HSE06 run on alpha-Al2O3 (space group R-3c), C on O's site next to Ga on Al's site, in its lowest form at each charge (remark: the supercell may bias an open shell's anisotropy; not checked against measurements) finished: strain derivative of the defect formation energy, dE_f/dε, for biaxial tension in the (001) plane, q = -1, EF at the VBM = -345 meV/%, minimum ∂E_form/∂ε over orientations, uniaxial tension along [100] with lateral relaxation, charge state -1, Fermi level at Ev = -142 meV/%, maximum strain derivative of the defect formation energy over orientations, uniaxial tension along [100], charge state -1, Fermi level at the VBM = -101 meV/%
HSEsol run on baddeleyite (ZrO2), (Al_{Zr} + Cl_{O}) complex, ground-state structure at each charge state q (remark: the supercell may bias an open shell's anisotropy; unreliable, as a carrier is only weakly bound; not checked against measurements) finished: strain derivative of the defect formation energy, dE_f/dε, for biaxial tension in the (001) plane, q = -1, EF at the VBM = -18 meV/%, ∂E_form/∂ε for [100] uniaxial loading with free lateral relaxation, tensile strain positive, charge -1, Fermi energy at the VBM = -76 meV/%